Task: estimate the DFT (r2SCAN) result for a missing O atom with added Cl near the SiO₂/Si₃N₄ interface (0.2 Å into the a-Si₃N₄ from interface 1) (remark: one site in one model; shallow levels aren't counted; the defect moves or rebonds away from this site).
Answer: lowest-formation-energy charge state with the Fermi level at the valence band edge of amorphous Si₃N₄ 1 e and defect charge state with the Fermi level at the conduction band edge of amorphous Si₃N₄ -1 e